{"compound": "BaZnO2", "space_group": "Pnma", "system": "(100) surface, 6.0 Å film", "method": "r²SCAN+SOC", "remark": "doubtful: it includes the strain energy of another functional's geometry", "surface energy [J/m2]": 0.87}
{"compound": "(100)-oriented As₂CaRhRu surface", "space_group": "I4̄m2", "system": "film 4.1 angstroms in thickness", "method": "MS-B86bl", "remark": "doubtful: it includes the strain energy of another functional's geometry", "surface energy [J/m2]": 1.23}
{"compound": "Tl2PtCl4Br2", "space_group": "I4/mmm", "system": "(101) surface, 17.1 Å film", "method": "HSE06 hybrid DFT", "surface energy [J/m2]": 0.04}
{"compound": "(001)-oriented GeNbNi surface", "space_group": "I4/mmm", "system": "film 12.9 angstroms in thickness", "method": "r²SCAN-L", "remark": "doubtful: it includes the strain energy of another functional's geometry", "surface energy [J/m2]": 1.86}
{"compound": "CsKO", "space_group": "C2/m", "system": "(001) surface, 6.8 Å film", "method": "GGA-PBEsol", "surface energy [J/m2]": 0.16}
{"compound": "(001)-oriented AuSbSn surface", "space_group": "P2₁3", "system": "film 13.3 angstroms in thickness", "method": "TM", "remark": "doubtful: it includes the strain energy of another functional's geometry", "surface energy [J/m2]": 0.54}
{"compound": "chalcopyrite CuGaTe2", "space_group": "I-42d", "system": "(110) surface, 8.5 Å film", "method": "GGA-PBEsol", "surface energy [J/m2]": 0.40}
{"compound": "(010)-oriented Ca₅S₆Sr surface", "space_group": "C2/m", "system": "film 12.1 angstroms in thickness", "method": "GGA-PBEsol", "surface energy [J/m2]": 1.03}
{"compound": "LaY3In2", "space_group": "Pmc21", "system": "(110) surface, 9.3 Å film", "method": "HSE12", "remark": "doubtful: it includes the strain energy of another functional's geometry", "surface energy [J/m2]": 1.05}
{"compound": "(0001)-oriented Ni₂Ti₂Zn₃ surface", "space_group": "R3̄m", "system": "film 12.4 angstroms in thickness", "method": "MACE-MPA-0 (machine-learned potential)", "surface energy [J/m2]": 1.07}
{"compound": "(110)-oriented FeNiTi₄ surface", "space_group": "P4/mmm", "system": "film 8.4 angstroms in thickness", "method": "GGA-PBEsol", "surface energy [J/m2]": 2.18}
{"compound": "(100)-oriented Si₂Zr surface", "space_group": "Cmcm", "system": "film 5.5 angstroms in thickness", "method": "HSE06 hybrid DFT", "remark": "doubtful: it includes the strain energy of another functional's geometry", "surface energy [J/m2]": 2.21}